{"formula": "bare Cu(111) slab", "case": "reaction Ta(NMe2)5 → Ta(NMe2)4* + NMe2* (Ta(NMe2)5 = pentakis(dimethylamido)tantalum) at a full inhibitor layer of butanethiol (bound by BuSH → C4H9S* + ½ H2; 6.1 per nm²), 1.48 nm² periodic slab model", "xc": "r2SCAN+rVV10", "remark": "not checked against measurements; a higher saddle may lie on the way; a surface atom is drawn up, over an unknown barrier; from a constrained structure, not a true saddle", "apparent barrier (transition state vs. separated reactants) [eV]": 2.98, "activation barrier relative to the adsorbed state [eV]": 3.48, "ΔETS, inhibited minus uninhibited surface, each at its best site [eV]": 3.08}
{"formula": "neutral Cr atom interacting with a neutral Ir atom in vacuum", "case": "lowest electronic state found, positive when Ir carries the partial positive charge", "xc": "scalar-relativistic r2SCAN", "dipole moment μ at an interatomic distance of 0.7 Å [D]": -2.31, "dipole moment μ at an interatomic distance of 0.8 Å [D]": -2.02, "dipole moment μ at an interatomic distance of 0.9 Å [D]": -2.02, "dipole moment μ at an interatomic distance of 1 Å [D]": -2.05, "dipole moment μ at an interatomic distance of 1.1 Å [D]": -2.19, "dipole moment μ at an interatomic distance of 1.2 Å [D]": 0.02}
{"formula": "the gas-phase reaction Ga(NiPr2)3 → GaH(NiPr2)2 + iPrN=CMe2", "xc": "ωB97M(2)//PBE0-D3(BJ)", "remark": "not checked against measurements", "enthalpy of activation at 298 K (one step) [kJ mol⁻¹]": 153.4}
{"formula": "cyclic surface species cyclo[C(CCH)CCHCHCH] on the mixed aluminum/cobalt-terminated CoAl(110) face", "xc": "rev-vdW-DF2", "adsorbate net charge from Bader charge analysis [e]": -1.97, "Δφ on adsorption at 0.91 nm² per adsorbate [eV]": -0.47, "maximum harmonic vibrational wavenumber of the adsorbate [cm-1]": 3125}